## rhombohedral Ge5Si9 in No. 160, (0001)-plane biaxial strain: -1.5%
GGA-PBEsol results
volume per atom: 20.4 A^3/atom